Within DFT-HSE06, the point defect Mo<sub>Hf</sub> in baddeleyite-type hafnium(IV) oxide (ground-state configuration in each charge state) (remark: the supercell may bias an open shell's anisotropy; not checked against measurements) is found to have a formation energy sensitivity to equibiaxial tensile strain in the (001) plane for the defect with charge 0, ∂E<sub>form</sub>/∂ε of 44 meV/% and a slope of defect formation energy vs. axial tensile strain, uniaxial stress in the [100] direction, q = 0 of 10 meV/%.